Within r2SCAN+SOC, the (11-20) RbBiF6 surface in R-3, rhombohedral (t_film = 7.8 Å) is found to have an E_surf of 0.1 J m⁻².
Within DFT-r2SCAN, Pb2ZnSnSe2Te2 in P-1 (remark: doubtful: the cell and its end members may not have kept one structure) is found to have an energy relative to the composition-weighted average of PbSnSeTe and PbZnSeTe in their P2/m forms of 23.39 meV per atom.
CsRb2Au3As2 in C2/m, monoclinic was studied in DFT-PBEsol, where its absorption edge at α = 10 μm⁻¹ equals 1.748 eV, its reflectance at 589 nm equals 41.12 %, its refractive index n (λ = 589 nm) equals 3.956, its absorption index k at 589 nm equals 1.520, its refractive index n (λ = 193 nm) equals 1.328 and its absorption index k at 193 nm equals 1.262.
Nb2WMo in P4/mmm, tetragonal was studied in DFT-HSE06, where its electronic DOS in a window of about ±0.4 eV centered on the Fermi energy equals 0.590 states/eV per atom.
Cl replacing Te in W3MoSe6Te2 in Cm, monoclinic (substitution level 1/4) was studied in r2SCAN+rVV10, where its unit cell dimension a equals 6.660 Å, its length of lattice vector b equals 26.98 Å, its cell parameter along the c axis equals 3.327 Å, its ⟨dNN⟩ (dopant site, 3-fold coordination) equals 2.500 Å and its relative change in mean atomic volume equals -2.017 %.
Pt3AgO6 in Cmmm was studied in OFR2, where its calculated E_gap equals 0.0 eV.
Within rev-vdW-DF2, Ag replacing Pt in CrPtPd6 in P4/mmm, tetragonal (substitution level 1/4) is found to have an electronic DOS in a window of about ±0.4 eV centered on the Fermi energy of 1.383 states/eV per atom, a DOS spin polarization near EF of 30.36 % and a maximum local spin moment of 2.786 μ_B.
Pb replacing Ag (next to 10 Ag and 2 Sn) in Ag5Sn in R32, rhombohedral (substitution level 1/20) was studied in DFT-HSE06, where its electronic DOS in a window of about ±0.4 eV centered on the Fermi energy equals 0.243 states/eV per atom.
A free-standing 2D crystal of Hf3S4SeTe in Cm, monoclinic (1L) was studied in r2SCAN+D3(BJ), where its ionisation energy equals 5.3 eV.
Within DFT-r2SCAN, the (100) RuCo2CuAl4 surface in I4/mmm, tetragonal (t_film = 5.9 Å) is found to have an electronic DOS in a window of about ±0.2 eV centered on the Fermi energy of 0.467 states/eV per atom, a DOS spin polarization near EF of -5.20 % and a maximum local spin moment of 1.242 μ_B.
Within MACE-MPA-0 (machine-learned potential), Er replacing Pb in rock-salt PbTe in Fm-3m, cubic (substitution level 1/16) is found to have a substitution energy E_sub of -2.1 eV.
Within DFT-HSE06, neutral interstitial Ba in BaNb2O6 in C2/m, monoclinic (supercell size: 27 atoms, reference: pure elements) (remark: doubtful: it includes the strain energy of another functional's geometry) is found to have a formation enthalpy of 0.7 eV.